{"compound": "gas-phase dissociation NiCp(OH) → NiCp + OH", "method": "PBE0-D3(BJ)//ωB97X-D3(BJ)", "remark": "not checked against measurements", "D_0 [eV]": 4.02}
{"compound": "gas-phase dissociative electron attachment e⁻ + InCl2(OSiMe3) → InCl2⁻ + OSiMe3", "method": "ωB97M-V//ωB97X-D3(BJ)", "remark": "not checked against measurements", "thermochemical threshold at 0 K [eV]": 0.39}
{"compound": "polar Pca2₁ ZrO2 containing In on 6.25% of cation sites together with compensating O-site vacancies on 1.56% of O sites", "system": "(001)-oriented film, ε = +2% (biaxial), one Zr30In2O63 special quasirandom structure, monodomain, x1 along the long cell axis, x3 along P referenced to fluorite", "method": "DFT-r2SCAN", "remark": "not checked against measurements", "stiffness coefficient C44 [GPa]": 74, "stiffness coefficient C55 [GPa]": 53, "stiffness coefficient C66 [GPa]": 83}
{"compound": "ZnO (wurtzite), Li content 16.7% and In content 16.7% of cation sites", "system": "σ = 0, single SQS configuration, Zn32Li8In8O48", "method": "DFT-r2SCAN", "remark": "not checked against measurements", "static dielectric constant in the c-plane, strain-clamped": 9.87, "static relative permittivity εr along c at constant strain": 13.03}
{"compound": "Mo", "space_group": "Im-3m", "system": "Mg on Mo's site at the 1/2⟨111⟩ 71° mixed dislocation, Burgers vector 1/2⟨111⟩, line along ⟨111⟩, glide plane (110), one defect per 8.1 Å of line", "method": "RPBE on PBEsol geometries", "remark": "the same calculation in r2SCAN missed its lab check in other metals", "dislocation binding energy Eb (Eb > 0 means attraction) [eV]": 0.54}
{"compound": "gas-phase reaction Ru(tmm)(CO)2 + C6H5OH → RuH(OC6H5)(tmm)(CO)2", "system": "second reactant: a molecular model of a phenolic hydroxyl; surface modeled: an oxidised carbon mask, or a resist; tmm: trimethylenemethane", "method": "ωB97X-D3(BJ)", "activation entropy at 298 K and 1 bar relative to the separated reactants on the singlet surface [J/(mol K)]": -175.2, "ZPVE term in the enthalpy barrier for the singlet channel with respect to infinitely separated reactants [kJ mol⁻¹]": -10.4}
{"compound": "the reaction cyclo[C(C(CH3)2)CH(O)CHC(CH2)CHCH]* → cyclo[C(C(CH2)(CH3))CH(O)CHC(CH2)CHCH]* + H* on Ru(0001)", "method": "optB88-vdW//rev-vdW-DF2", "remark": "not checked against measurements", "reaction energy with each species adsorbed separately [eV]": -0.65}
{"compound": "gaseous Ru(acac)", "system": "name: (acetylacetonato)ruthenium", "method": "r2SCAN-D4//ωB97X-D3(BJ)", "remark": "not checked against measurements; a ground state's spin is unsure", "ionisation energy (vertical) [eV]": 6.45, "adiabatic IP [eV]": 6.38, "vertical first electron affinity [eV]": 0.54, "EA_ad [eV]": 0.81}
{"compound": "SiH3 adsorbed on α-cristobalite SiO2(101) with 2.4 OSiMe3 and 2.4 OH per nm²", "system": "coverage 0.61 per nm², reacted: split into SiCH5 (with CH3 from the surface, unbound) and H (on Si), 1 Si-H bond opened", "method": "rev-vdW-DF2//r2SCAN+rVV10", "remark": "not checked against measurements; one of several forms of this termination; other products may be lower", "E_ads for reactive adsorption from the gas phase (negative if exothermic) [eV]": -0.22}
{"compound": "MoO2Cl2 + CH3 → MoO2Cl + CH3Cl (abstraction, gas phase)", "method": "r2SCAN-D4//ωB97X-D3(BJ)", "remark": "the same calculation in ωB97M-V missed its lab check on transition metals' reaction enthalpies", "heat of reaction ΔH at 298 K [kJ mol⁻¹]": 93.5}
{"compound": "Cl on O's site in amorphous In-Zn oxide (In:Zn = 1:2)", "system": "at an O site originally bonded to Zn at 1.92 Å, Zn at 1.99 Å, Zn at 2.08 Å, In at 2.10 Å, Fermi level at the conduction band minimum, against ½Cl2 and ½O2", "method": "DD-PBE0", "remark": "a learned potential made the glass; not checked against measurements; one site in one model; the ion has left its site, so it's more like an interstitial near a neutral vacancy", "formation energy in charge state -1 [eV]": 4.05}
{"compound": "the gas-phase dissociation NMe2Pr → CH3NCH2CH2CH3 + CH3", "system": "parent molecule: N,N-dimethylpropylamine", "method": "B2GP-PLYP-D3(BJ)//ωB97X-D3(BJ)", "remark": "not checked against measurements", "D_0 [eV]": 3.17}
{"compound": "encounter complex of SiH(CH3)3 and SiHCl preceding the gas-phase insertion that yields CH3Si(CH3)2SiH2Cl", "system": "singlet state", "method": "PBE0-D3(BJ)//ωB97X-D3(BJ)", "remark": "not checked against measurements", "enthalpy relative to the separated reactants at 298 K [kJ mol⁻¹]": -56.6}
{"compound": "gaseous Re(O)Me⁻", "system": "anion of: methyloxorhenium", "method": "ωB97M-V//ωB97X-D3(BJ)", "remark": "a ground state's spin is unsure", "2S+1 (ground state)": 4}
{"compound": "Si(100)-(2×1) passivated with one H per dimer atom (two per dimer)", "system": "etch step (*Si)2(*SiH)SiH + H2O(g) + H2O(g) → (*Si)2(*SiH)Si(OH) + H2(g) + H2O(g) (H2O replacing H, with a second H2O as the proton's relay), 1.18 nm² slab cell", "method": "transition-state theory on ωB97M-V//r2SCAN+rVV10 with a CCSD(T) cluster correction", "remark": "r2SCAN+rVV10 missed its lab check on barriers", "log10(k/s⁻¹) from the adsorbed state at 25 °C": -15.4, "log10(k/s⁻¹) from the adsorbed state at 250 °C": -4.5, "log10(k/s⁻¹) from the adsorbed state at 600 °C": 1.2}
{"compound": "β-Si3N4(0001) with 6.0 NH2 and 6.0 NH per nm²", "system": "etch step (*N)2(*NH)SiF + HF(g) → (*N)2SiF2···*NH2 (HF adding across the Si-N back bond (to *NH); biaxially strained by +2%), 1.56 nm² cell", "method": "r2SCAN+rVV10", "highest occupied level of the slab relative to the vacuum level before reaction [eV]": -4.48, "slab LUMO energy vs. vacuum before the reaction step [eV]": -0.55, "outward dipole moment of the cell at the TS relative to the unreacted surface [e Å]": -0.29}